PbZnSSe (P3m1) was studied in DFT (LDA) (remark: doubtful: the gap is so narrow that the bands may be inverted), where its hole effective mass mh* harmonically averaged over directions equals 0.264 m₀.
Within r2SCAN+rVV10, niobium oxydiiodide (NbOI₂) (C2) (-3% strain along [001], no Poisson relaxation) is found to have an energy relative to the unstrained structure of 8.092 meV atom⁻¹ and a σ_uniaxial (tensile > 0) of -3.313 GPa.